Calculated properties

Calculations on chalcopyrite GaAlN$_2$ (biaxially strained by -0.75% in the (001) plane) with HSE06 yield an atomic volume of 10.8 Å^3/atom. With LDA, we obtain for YAgAl (space group P$\bar{6}$2m) (remark: doubtful: it includes the strain energy of another functional's geometry) an E$_{form}$ of -0.49 eV per atom. With v2-sregTM, we obtain for Sr$_2$Fe$_2$OS$_2$Cl$_2$ (space group I4/mmm) (-1% uniaxial strain parallel to [001]) a net spin moment of 0.88 μB per atom. Calculations on Cu$_4$Ta$_3$NbO$_{12}$ (space group C2) with PBEsol yield an E$_{form}$ of -2.07 eV per atom. With LDA, we obtain for V$_2$Mo$_3$ (space group Fmmm) a calculated VBM–CBM gap of 0.00 eV. Calculations on Ga$_3$AlSbN$_3$ (space group Pm) with HSE06 yield an atomic volume of 15.8 Å^3/atom. Calculations on Ba$_2$SrWO$_6$ (space group Fm$\bar{3}$m) with r²SCAN+D3(BJ)-ATM yield a minimum optical phonon frequency ω$_{min}$ at the Γ point (imaginary modes negative) of -138.9 cm^-1, a mean high-frequency relative permittivity of 4.102, a static refractive index n(0) averaged over directions of 2.025 and a n$_e$ − n$_o$ of 0.000. With HSE06, we obtain for NiPt$_4$Al$_5$ (space group P4/mmm) (remark: doubtful: it includes the strain energy of another functional's geometry) an E$_{form}$ of -1.02 eV per atom. Calculations on Pd$_4$Ni (space group Fmmm) with PBEsol+DMFT yield a largest long-lived d-shell local moment in the paramagnetic state of 0.666 μB, a maximum short-time (τ = 0) d-shell moment of 1.072 μB and a m*/m$_{band}$ of 1.626. Calculations on InGaSTe$_2$ (space group Cc) with PET-OMat-S (machine-learned potential) yield a transverse elastic wave velocity in the polycrystal of 1.620 km/s and a Debye temperature from elastic constants of 166.1 K. With SevenNet-0 (machine-learned potential), we obtain for FePtCoNi5 (space group P4/mmm) an E$_{form}$ of 0.02 eV per atom. Calculations on wurtzite BeTe with MACE-MPA-0 (machine-learned potential) yield an atomic volume of 23.4 Å^3/atom.